tetragonal ordered MgSe0.5S0.5 (P4/mmm)
functional: LDA
remark: doubtful: it includes the strain energy of another functional's geometry
E_mix (ref. MgS and MgSe, both Fm-3m): 21.42 meV/atom